Calculated properties

| Crystal | Case | Functional | Remark | KE of reflected Ne [eV] | Percentage of initial kinetic energy retained by the reflected neon [%] | Ne reflection angle (from the surface normal) [°] | Scattering angle θ of reflected neon (from the direction of incidence) [°] |
|---|---|---|---|---|---|---|---|
| GaN(0001), with three Cl for every four top Ga atoms | one impact of a neutral 25 eV Ne atom, incident along the normal, on a line that passes 1.42 Å from Cl 1.8 Å above the top and 0.16 Å from Ga 0.1 Å below the top, slab at 0 K | r²SCAN molecular dynamics | not checked against measurements; one trajectory, not a mean | 9.19 | 36.8 | 14 | 166 |